- AlB$_{2}$MoO$_{6}$ (R-3): HSE06, on the structure from r²SCAN+U electronic part of the relative permittivity (ε$_{el}$) 3.54
- (10-11) FeNiPt surface (P3$_{1}$12): r2SCAN meta-GGA surface energy 2.22 J m-2
- CoS (cobalt(II) sulfide) (F-43m), temperature: 300: Boltzmann equation in the hybrid HSE06 (remark: without scattering by spins) average κ$_{L}$ at 300 K (HSE06, BTE) 87.43 W/(m·K), smallest principal value of the HSE06 BTE lattice thermal conductivity tensor at 300 K 87.43 W/(m·K), ratio of largest to smallest principal lattice thermal conductivity at 300 K from the phonon Boltzmann equation at the HSE06 level 1.00
- CuHNb$_{2}$S$_{2}$Se$_{2}$ (Pmma): an independent-particle absorption spectrum (r²SCAN, shifted to HSE06's gap) calculated blueshift of the optical absorption onset from the electronic band gap 0.85 eV, 589 nm birefringence 0.757, index of refraction n for 589 nm light 4.21
- CdZnSb3As (P41), temperature: 300: Boltzmann equation in r²SCAN directionally averaged lattice thermal conductivity κ$_{L}$ at 300 K from the r2SCAN phonon BTE 3.75 W/(m·K), lattice thermal conductivity along the least conductive direction at 300 K (BTE, r2SCAN) 3.24 W/(m·K), highest-to-lowest directional ratio of lattice thermal conductivity κ$_{l}$ at 300 K obtained by solving the BTE with r2SCAN force constants 1.24, mean relative phonon linewidth at 300 K (BTE, r2SCAN) 1.51 %, off-diagonal fraction κ$_{OD}$/κ$_{L}$ at 300 K (BTE, r2SCAN) 2.28 %
- RaO (radium oxide) (Fm-3m): r2SCAN meta-GGA bulk modulus B 68 GPa
- alpha-vanadium pentoxide (Pmmn): r²SCAN+U bulk modulus B 64 GPa; vs observed: bulk modulus 50 GPa
- RaCdSiS4 (Ama2): r²SCAN+rVV10 maximum thickness-extensional electromechanical coupling k_t² 2.2 %, piezoelectric charge coefficient d$_{33}$ along the direction of its maximum 6.3 pC/N, maximum longitudinal piezoelectric stress coefficient 0.35 C/m2, maximum effective transverse piezoelectric coefficient e$_{31}$,f 0.29 C/m2, g$_{33}$,max 77.7 mV m/N, maximum piezoelectric energy-harvesting FOM (e$_{31}$,f)²/(ε_0ε_r) 1.1 GPa
- C40 tantalum disilicide: r²SCAN, quasi-harmonic to first order mean linear thermal expansion coefficient at 300 K from r2SCAN 7.0 ×10⁻⁶ K⁻¹, linear thermal expansivity α averaged from 300 K to 1000 K using the r2SCAN meta-GGA 7.7 ×10⁻⁶ K⁻¹, r2SCAN-calculated mean Grüneisen constant at 300 K 1.59, constant-volume thermal pressure coefficient at 300 K from the r2SCAN functional 4.01 MPa/K; vs observed: linear thermal expansion coefficient 8.41 10⁻⁶/K (ceramic, mean up to 1700 K)
- SnS (tin monosulfide) (P2$_{1}$3), temperature: 300, bands: hse06, carriers: holes, doping: 19: AMSET without the carriers' screening of phonons (r²SCAN's bands fitted to HSE06's, with spin-orbit coupling) p-type carrier mobility at 300 K computed with AMSET 38 cm²/Vs, μ$_{h}$ (AMSET, 300 K, second-best axis) 38 cm²/Vs, fraction of hole scattering due to polar phonons in the pure crystal at 300 K 95 %, hole POP scattering rate at 300 K (undoped crystal) 54.2 per ps, hole mobility at p = 10¹⁹ cm⁻³ and 300 K (AMSET) 28 cm²/Vs, σ (p = 10¹⁹ cm⁻³, 300 K, AMSET) 45 S/cm; vs observed: SnS (orthorhombic, distorted NaCl, Pnma): hole mobility 90 cm²/(V s) (300 K)
- Cu11Zn4GeSe16 (R3m): r²SCAN, from the Fermi surface average plasma frequency 2.01 eV
- C$_{2}$Ga$_{5}$GeTa$_{10}$ (Pmma): r2SCAN meta-GGA bulk modulus B 212 GPa
- CuGa$_{3}$P$_{2}$Se$_{2}$ (P-4m2): HSE06 hybrid DFT calculated band gap 1.57 eV
- Al$_{3}$MnSb$_{3}$Se (Pmm2): HSE06 hybrid DFT calculated band gap 1.52 eV
- AgTaO$_{3}$ (silver tantalate) (R-3c): G0W0@r²SCAN electron Fermi-surface complexity factor from one-shot GW 6.2, G0W0 electron effective mass along the lightest direction 0.50 m_0, G₀W₀ conduction-band effective mass in the heavy-mass direction 0.55 m_0, assured n-type complexity factor calculated with G0W0 3.6, assured conduction-band density of states effective mass in the G0W0 approximation 1.51 m_0
- CuIn$_{2}$PS$_{2}$ (I-4m2), temperature: 300: Boltzmann equation in the hybrid HSE06 average κ$_{L}$ at 300 K (HSE06, BTE) 8.41 W/(m·K), smallest principal value of the HSE06 BTE lattice thermal conductivity tensor at 300 K 7.33 W/(m·K), ratio of largest to smallest principal lattice thermal conductivity at 300 K from the phonon Boltzmann equation at the HSE06 level 1.22, mode-averaged phonon linewidth normalized by frequency at 300 K with the HSE06 hybrid functional 2.3 %, HSE06 BTE fraction of phonon thermal conductivity arising from intermode tunneling at 300 K 1.13 %
- Ra3Sc2IrO9 (P-3m1): r2SCAN meta-GGA volume 15.0 Å³/atom
- O$_{4}$TiV (Cmmm): DFT (PBEsol) volume 10.0 Å³/atom
- NaCuO$_{2}$ (sodium cuprate(III)) (Cmcm): r²SCAN+U net magnetic moment μ 0.00 μ_B/atom
- AsCdP (I2$_{1}$2$_{1}$2$_{1}$): r2SCAN meta-GGA formation energy per atom -0.15 eV/atom
- Mg2Mn(CN2)3 (C2/m): r2SCAN meta-GGA (remark: without scattering by spins) κ$_{L}$ along a at 300 K (BTE, r2SCAN) 8.89 W/(m·K), κ$_{lat}$,b (300 K, BTE, r2SCAN) 8.39 W/(m·K), phonon thermal conductivity along the c axis at 300 K from r2SCAN Boltzmann transport calculations 16.37 W/(m·K), Tr(κ$_{L}$)/3 of the isotopically pure material at 300 K (BTE, r2SCAN functional) 11.57 W/(m·K), phonon thermal conductivity κ$_{ph}$ in the direction where it is highest, from the Boltzmann equation with r2SCAN at 300 K 17.23 W/(m·K)
- Li2CrO3 (C2/c): r²SCAN+U formation energy per atom -2.20 eV/atom
- cubic silver oxide (Pn-3m): r²SCAN+rVV10 net magnetic moment μ 0.00 μ_B/atom
- Be$_{3}$P$_{2}$ (beryllium phosphide) (I-42d): r²SCAN+rVV10 bulk modulus B 95 GPa